{"compound": "monoclinic Ca2ReO5(CN)", "space_group": "No. 6", "method": "r²SCAN+rVV10", "formation energy [eV/atom]": -1.9}
{"compound": "trigonal LuBr2", "space_group": "No. 164", "method": "r²SCAN+rVV10", "least plasma energy over polarisations [eV]": 1.04, "share of sunlight that a flat surface absorbs [%]": 52, "plasmonic quality −ε1/ε2 at 633 nm": 0.00, "reflectance at 633 nm [%]": 56, "share of daylight that a film 10 nm thick passes [%]": 95}